Formula	Case	Theory	Remark	Result	experiment
SrAu2O4(100) with a NiB(111) overlayer	-	r²SCAN+rVV10 with HSE06 band edges	this method failed a lab check: a barrier's change between two metals on one substrate	electron barrier 1.58 eV; hole barrier 1.54 eV	-
AlFe on amorphous ZrO2	-	r2SCAN	a learned potential made the glass; this method failed a lab check: effective work function on HfO₂	effective work function 3.718 eV	-
Y2MoO6(100) with a LaMg3(100) overlayer	-	r²SCAN+rVV10 with HSE06 band edges	this method failed a lab check: a barrier's change between two metals on one substrate	electron barrier 0.34 eV; hole barrier 2.99 eV	-
hexagonal CdSe(11-20) on a MoO3(100) substrate	-	r²SCAN+rVV10 with HSE06 band edges	-	valence offset (film less substrate) 2.73 eV; conduction offset (film less substrate) 0.98 eV	-
Te_N substitutional defect at the interface between ZrB2(0001) and GaN(0001)	2.85×10¹⁴ atoms/cm²	r2SCAN	the reference site may not be converged; a lone dopant may differ; an idealized interface; this method failed its lab check on Si and Ge	segregation energy (from the interior of GaN) -2.38 eV	-
BaSn0.5Ti0.5O3/PbZr0.75Sn0.25O3, (001) orientation, at the in-plane lattice constant of BaSn0.5Ti0.5O3	-	a dielectric-dependent hybrid+SOC	-	hole barrier from the first layer into the second -0.921 eV; theoretical first layer's gap 4.799 eV; theoretical second layer's gap 3.507 eV	-
Pt_Ni at the NiGe(010)/Ge(001) interface	1.55×10¹⁴ atoms/cm²	HSE06	an idealized interface; the same calculation in r2SCAN failed its lab check	energy relative to the main interface site (in place of Ni, in the second atomic layer of NiGe) 0.00 eV; energy relative to the main interface site (in place of Ni, in the interior of NiGe) 0.36 eV	-
I-42d ZnSiAs2(101) on I-42d CuInS2(101), fit 2	-	HSE06	this method missed its lab check	valence offset (film less substrate) -0.01 eV; conduction offset (film less substrate) 0.49 eV	-
ferroelectric orthorhombic HfO2(100) on a CaMoO4(001) substrate	-	r²SCAN+rVV10 with HSE06 band edges	-	valence offset (film less substrate) 0.37 eV; conduction offset (film less substrate) 1.59 eV	-
amorphous BeGeO3 on GaN	-	dielectric-dependent PBE0	a learned potential made the glass	theoretical insulator gap 6.838 eV	-
amorphous Al0.9Sn0.1O0.94N0.4 on GaN	-	r²SCAN with hybrid band edges	a learned potential made the glass	hole barrier 0.566 eV	-
RuB2(001) grown on TeO2(101)	-	r²SCAN+rVV10	this method failed a lab check: work of separation	work of separation 1.51 J/m²	-
TiSi2/BAs(001) interface	-	r2SCAN	-	interface energy 1.25 J/m²	-
TaN(11-20) [P-6m2] grown on TlAlF4(001)	-	r²SCAN+rVV10	this method failed a lab check: work of separation	work of separation 0.74 J/m²	-
Pt on amorphous HfO2	-	r²SCAN with HSE06 band edges	a learned potential made the glass; doubtful	hole barrier 2.774 eV	Pt on HfO2: Schottky barrier for holes 2.8 eV (film, valence band top relative to Pt Fermi level, XPS)
Ti5Si3 on Si(111), with segregated Pt	-	r2SCAN	-	interface energy 0.46 J/m²	-